First-principles data

YMn2C2 (I4/mmm), ↑↓↑↓ spin stacking of (100) planes; PBEsol+SOC; net moment 0.00 μB per atom
Co5In2Ni (R3m), -2% (10-10) biaxial strain; HSE06; net moment 1.33 μB per atom
EuCl3 (P63/m); N12; net moment 1.50 μB per atom
Mn2Rh3Sb (P-3m1), +3% biaxial strain in (0001), no Poisson relaxation; mBEEF; net moment 1.67 μB per atom
H4CoO2F2 (C2/m); vdW-DF; net moment 0.33 μB per atom
Mn2Co2PtNi3 (C2/m); WC (remark: not the ground state); net moment 0.00 μB per atom
TaNbVWTe8 (Cm); optB88-vdW; net moment 0.13 μB per atom
IrCo5Ag2 (Amm2), -1% axial strain in the [001] direction; r2SCAN; net moment 1.35 μB per atom
C30H16N9 (P-1); LDA; net moment 0.00 μB per atom
CuAs2O6 (P-1); WC; net moment 0.11 μB per atom
BaFeRhO6 (P312), at a pressure of 1.5 GPa; BLYP (remark: doubtful); net moment 0.11 μB per atom
Ca3FeRuSe8 (R3m); HSE06; net moment 0.31 μB per atom
CoNi4Fe3 (Cmm2); PBEsol; net moment 1.46 μB per atom
CrZn12 (Im-3), using the CrAl12 cell parameters; r2SCAN; net moment 0.28 μB per atom
CrTi2SiC4 (P3m1); WC; net moment 0.25 μB per atom
Fe2Co7Pt3 (Cm), -2% (001) biaxial strain; HSE12s; net moment 1.82 μB per atom
Sc2MnCuSi4 (Amm2); PBEsol; net moment 0.19 μB per atom
Co7GeSi6 (P4/mmm); r2SCAN; net moment 0.40 μB per atom
GdAgSe2 (I41md), at a pressure of 6 GPa; MS0; net moment 1.75 μB per atom
Ir4Mn (C2/m); WC; net moment 0.00 μB per atom
RuPt6Ni (P4/mmm), using the RuIr6Ni cell parameters; HSE12s (remark: doubtful); net moment 0.79 μB per atom
HgCoC4N4Se4 (I-4), -0.8% biaxial strain in the (001) plane; HISS; net moment 0.21 μB per atom
MgFeIr (Imma), ↑↑ spin arrangement; LDA; net moment 0.61 μB per atom
PtCo2 (Fd-3m), tetrahedral magnetic structure; LDA; net moment 0.00 μB per atom